Computed values

Formula & Space group & Functional & Remark & ΔEf [eV atom⁻¹] \\
\hline
cubic Sc4Se3N & Pm-3m & PET-OMAD-S (machine-learned potential) & - & -1.47 \\
defect chalcopyrite Ga2HgTe4 & - & PET-OMAD-S (machine-learned potential) & - & -0.26 \\
orthorhombic Al6TiTa & Cmmm & DFT (LDA) & - & -0.38 \\
tetragonal PbS2 & P42/mnm & DFT (LDA) & - & -0.02 \\
tetragonal Ru2LaSi2 & I4/mmm & DFT-PBE & - & -0.83 \\
NbRu2Al & Fm-3m & AM05 & - & -0.63 \\
VWCS & R3m & LAK & - & -0.31 \\
tetragonal In2ScYN4 & P4mm & DFT-r2SCAN & - & -1.00 \\
cubic Ir2Sb & Fm-3m & DFT-PBE & - & 0.16 \\
tetragonal Ga2BAs2Sb & I-4m2 & rSCAN & doubtful: it includes the strain energy of another functional's geometry & -0.01 \\
rhombohedral Al2PSb & R3m & DFT-r2SCAN & - & -0.41 \\
rhombohedral TiZrGe2 & R-3m & PET-OMAD-S (machine-learned potential) & - & -0.67 \\